Calculated properties

r2SCAN+rVV10 predicts that rhombohedral Ca1 Ge1 Te2 in R-3m, #166 has a theoretical least direct gap of 1.75 eV.
r2SCAN predicts that the orthorhombic Dy1 Ni4 Th1(111) surface in Pmmm, #47 has a work function of 3.49 eV.